r2SCAN+U gives InCoAgF6 in P-31c, No. 163 an electrons per atom (filled shells, In 5p) of 0.5, a band centre from the valence band top (filled shells, In 5p) of -5.25 eV, an electrons per atom (filled shells, F 2p) of 5.6 and a band centre from the valence band top (filled shells, F 2p) of -4.32 eV.
r2SCAN predicts that Ir4ScLa2Sb3 in P-4m2, No. 115 has an electrons per atom (filled shells, La 5d) of 2.2, a band centre from the Fermi level (filled shells, La 5d) of -2.70 eV, an electrons per atom (filled shells, La 4f) of 0.2, a band centre from the Fermi level (filled shells, La 4f) of -1.88 eV, an electrons per atom (filled shells, Sc 3d) of 1.8 and a band centre from the Fermi level (filled shells, Sc 3d) of -2.49 eV.
r2SCAN+rVV10 gives NaK5I6 in C2/m, No. 12 an electrons per atom (filled shells, K 3p) of 6.0, a band centre from the valence band top (filled shells, K 3p) of -12.29 eV, an electrons per atom (filled shells, I 5p) of 5.7 and a band centre from the valence band top (filled shells, I 5p) of -0.64 eV.
r2SCAN+rVV10 gives C12H14N2 in P21, No. 4 an electrons per atom (filled shells, C 2p) of 2.9, a band centre from the valence band top (filled shells, C 2p) of -4.48 eV, an electrons per atom (filled shells, H 1s) of 0.6, a band centre from the valence band top (filled shells, H 1s) of -5.15 eV, an electrons per atom (filled shells, N 2p) of 3.3 and a band centre from the valence band top (filled shells, N 2p) of -4.32 eV.
r2SCAN gives ZrNbAl2 in P4/mmm an electrons per atom (filled shells, Zr 4d) of 3.2, a band centre from the Fermi level (filled shells, Zr 4d) of -1.99 eV, an electrons per atom (filled shells, Nb 4d) of 4.4, a band centre from the Fermi level (filled shells, Nb 4d) of -1.90 eV, an electrons per atom (filled shells, Al 3p) of 2.2 and a band centre from the Fermi level (filled shells, Al 3p) of -2.93 eV.
r2SCAN+rVV10 predicts that Ti2MnTe6 in C2/m, No. 12 has an electrons per atom (filled shells, Te 5p) of 4.4 and a band centre from the Fermi level (filled shells, Te 5p) of -2.79 eV.
r2SCAN predicts that CaPF7 in P-1, No. 2 has an electrons per atom (filled shells, P 3p) of 0.8, a band centre from the valence band top (filled shells, P 3p) of -5.92 eV, an electrons per atom (filled shells, F 2p) of 5.6 and a band centre from the valence band top (filled shells, F 2p) of -2.33 eV.
r2SCAN gives Ga5IrSc3 in Amm2, No. 38 an electrons per atom (filled shells, Sc 3d) of 1.8, a band centre from the Fermi level (filled shells, Sc 3d) of -1.88 eV, an electrons per atom (filled shells, Ir 5d) of 8.1, a band centre from the Fermi level (filled shells, Ir 5d) of -3.00 eV, an electrons per atom (filled shells, Ga 4s) of 1.0 and a band centre from the Fermi level (filled shells, Ga 4s) of -7.11 eV.
r2SCAN+rVV10 gives CoY6Te2 in Amm2, No. 38 an electrons per atom (filled shells, Te 5p) of 4.4 and a band centre from the Fermi level (filled shells, Te 5p) of -4.41 eV.
r2SCAN gives La2Pd2Cu15 in R-3m an electrons per atom (filled shells, Cu 3d) of 9.8 and a band centre from the Fermi level (filled shells, Cu 3d) of -3.10 eV.
r2SCAN gives Ni3Te4 in C2/m an electrons per atom (filled shells, Ni 3d) of 8.9, a band centre from the Fermi level (filled shells, Ni 3d) of -2.24 eV, an electrons per atom (filled shells, Te 5s) of 1.9, a band centre from the Fermi level (filled shells, Te 5s) of -12.11 eV, an electrons per atom (filled shells, Te 5p) of 4.2 and a band centre from the Fermi level (filled shells, Te 5p) of -4.08 eV.
r2SCAN predicts that Pd3TiCa2Sb4 in P-4m2, No. 115 has an electrons per atom (filled shells, Sb 5p) of 3.8 and a band centre from the Fermi level (filled shells, Sb 5p) of -3.47 eV.
r2SCAN gives V5KS8 in Cm, No. 8 an electrons per atom (filled shells, K 3p) of 6.0, a band centre from the valence band top (filled shells, K 3p) of -14.32 eV, an electrons per atom (filled shells, V 3d) of 3.7, a band centre from the valence band top (filled shells, V 3d) of -2.22 eV, an electrons per atom (filled shells, S 3p) of 4.7 and a band centre from the valence band top (filled shells, S 3p) of -3.61 eV.
r2SCAN+rVV10 predicts that BiIn2SnSe4 in P2/m has an electrons per atom (filled shells, Bi 6s) of 2.0, a band centre from the Fermi level (filled shells, Bi 6s) of -11.01 eV, an electrons per atom (filled shells, Bi 6p) of 2.4, an electrons per atom (filled shells, In 5s) of 1.6, a band centre from the Fermi level (filled shells, In 5s) of -4.02 eV and an electrons per atom (filled shells, In 5p) of 1.3.
r2SCAN gives AuRhBa2Ge in P4/nmm, No. 129 an electrons per atom (filled shells, Ba 5p) of 6.0, a band centre from the Fermi level (filled shells, Ba 5p) of -14.22 eV, an electrons per atom (filled shells, Rh 4d) of 8.4, a band centre from the Fermi level (filled shells, Rh 4d) of -2.90 eV, an electrons per atom (filled shells, Au 5d) of 9.8 and a band centre from the Fermi level (filled shells, Au 5d) of -4.98 eV.
r2SCAN gives K2NiF4-type dicalcium silicate an electrons per atom (filled shells, Si 3p) of 0.9, a band centre from the valence band top (filled shells, Si 3p) of -5.60 eV, an electrons per atom (filled shells, O 2p) of 5.3 and a band centre from the valence band top (filled shells, O 2p) of -2.52 eV.
r2SCAN gives Gd4Si2O7Se3 in I41/amd, No. 141 an electrons per atom (filled shells, Gd 5d) of 1.4, a band centre from the valence band top (filled shells, Gd 5d) of -3.73 eV, an electrons per atom (filled shells, Gd 4f) of 7.1, a band centre from the valence band top (filled shells, Gd 4f) of -4.76 eV, an electrons per atom (filled shells, Si 3p) of 0.9 and a band centre from the valence band top (filled shells, Si 3p) of -6.53 eV.
r2SCAN gives ZrAgZn14 in Amm2 an electrons per atom (filled shells, Zr 4d) of 4.2, a band centre from the Fermi level (filled shells, Zr 4d) of -1.76 eV, an electrons per atom (filled shells, Ag 4d) of 9.8, a band centre from the Fermi level (filled shells, Ag 4d) of -5.40 eV, an electrons per atom (filled shells, Zn 3d) of 10 and a band centre from the Fermi level (filled shells, Zn 3d) of -7.74 eV.
r2SCAN+rVV10 gives AuCs4IBr2 in P2/m, No. 10 an electrons per atom (filled shells, Br 4p) of 5.8 and a band centre from the valence band top (filled shells, Br 4p) of -1.39 eV.
r2SCAN predicts that PtPd9Sb2 in P4/mmm, No. 123 has an electrons per atom (filled shells, Pd 4d) of 9.3, a band centre from the Fermi level (filled shells, Pd 4d) of -2.71 eV, an electrons per atom (filled shells, Pt 5d) of 9.0, a band centre from the Fermi level (filled shells, Pt 5d) of -2.46 eV, an electrons per atom (filled shells, Sb 5s) of 1.6 and a band centre from the Fermi level (filled shells, Sb 5s) of -9.99 eV.
r2SCAN predicts that Ba2Zn4Ga3Ge in P-4m2 has an electrons per atom (filled shells, Ba 5p) of 6.0, a band centre from the Fermi level (filled shells, Ba 5p) of -13.28 eV, an electrons per atom (filled shells, Zn 3d) of 10, a band centre from the Fermi level (filled shells, Zn 3d) of -7.29 eV, an electrons per atom (filled shells, Ga 4s) of 1.6 and a band centre from the Fermi level (filled shells, Ga 4s) of -5.93 eV.
r2SCAN+rVV10 gives Tl4PoO in P21/m an electrons per atom (filled shells, Tl 6s) of 1.7, a band centre from the Fermi level (filled shells, Tl 6s) of -5.03 eV, an electrons per atom (filled shells, Tl 6p) of 1.0, a band centre from the Fermi level (filled shells, Tl 6p) of -2.90 eV, an electrons per atom (filled shells, Po 6p) of 4.2 and a band centre from the Fermi level (filled shells, Po 6p) of -1.69 eV.
r2SCAN+rVV10 gives C10H12As2Cl4O2S2 in P21/c, No. 14 an electrons per atom (filled shells, Cl 3p) of 5.3 and a band centre from the valence band top (filled shells, Cl 3p) of -3.15 eV.
r2SCAN gives Ni7La2P4 in Pmn21, No. 31 an electrons per atom (filled shells, P 3p) of 3.8 and a band centre from the Fermi level (filled shells, P 3p) of -4.86 eV.
r2SCAN gives bismuth zinc titanate in Amm2, No. 38 an electrons per atom (filled shells, Ti 3d) of 2.0, a band centre from the valence band top (filled shells, Ti 3d) of -2.78 eV, an electrons per atom (filled shells, O 2p) of 5.0 and a band centre from the valence band top (filled shells, O 2p) of -2.27 eV.
r2SCAN predicts that PtNiCo in P21/m, No. 11 has an electrons per atom (filled shells, Co 3d) of 7.7, a band centre from the Fermi level (filled shells, Co 3d) of -2.73 eV, an electrons per atom (filled shells, Ni 3d) of 8.8, a band centre from the Fermi level (filled shells, Ni 3d) of -2.26 eV, an electrons per atom (filled shells, Pt 5d) of 9.0 and a band centre from the Fermi level (filled shells, Pt 5d) of -4.01 eV.
r2SCAN predicts that Ni4Pt3 in I4/mmm has an electrons per atom (filled shells, Ni 3d) of 8.7, a band centre from the Fermi level (filled shells, Ni 3d) of -2.08 eV, an electrons per atom (filled shells, Pt 5d) of 9.0 and a band centre from the Fermi level (filled shells, Pt 5d) of -3.54 eV.
r2SCAN predicts that CuZn3 in Pmmn has an electrons per atom (filled shells, Cu 3d) of 9.8, a band centre from the Fermi level (filled shells, Cu 3d) of -3.52 eV, an electrons per atom (filled shells, Zn 3d) of 10 and a band centre from the Fermi level (filled shells, Zn 3d) of -7.93 eV.
r2SCAN predicts that SnIrLa2 in Cmcm, No. 63 has an electrons per atom (filled shells, Sn 5s) of 1.4, a band centre from the Fermi level (filled shells, Sn 5s) of -7.29 eV, an electrons per atom (filled shells, Sn 5p) of 2.7 and a band centre from the Fermi level (filled shells, Sn 5p) of -2.06 eV.
r2SCAN+rVV10 predicts that Sn2NpNa3Se6 in C2/m, No. 12 has an electrons per atom (filled shells, Np 6d) of 2.4, an electrons per atom (filled shells, Np 5f) of 3.9, a band centre from the Fermi level (filled shells, Np 5f) of -1.35 eV, an electrons per atom (filled shells, Sn 5s) of 1.8, a band centre from the Fermi level (filled shells, Sn 5s) of -5.70 eV and an electrons per atom (filled shells, Sn 5p) of 1.7.
r2SCAN gives BeCdSe2 in Cm, No. 8 an electrons per atom (filled shells, Cd 4d) of 10, a band centre from the valence band top (filled shells, Cd 4d) of -8.15 eV, an electrons per atom (filled shells, Se 4p) of 4.8 and a band centre from the valence band top (filled shells, Se 4p) of -2.55 eV.
r2SCAN+rVV10 predicts that NpPr3Cs3S8 in R-3m, No. 166 has an electrons per atom (filled shells, Cs 5p) of 6.0, a band centre from the valence band top (filled shells, Cs 5p) of -8.04 eV, an electrons per atom (filled shells, Pr 5d) of 1.7, an electrons per atom (filled shells, Np 6d) of 2.3, an electrons per atom (filled shells, Np 5f) of 3.9 and a band centre from the valence band top (filled shells, Np 5f) of -0.55 eV.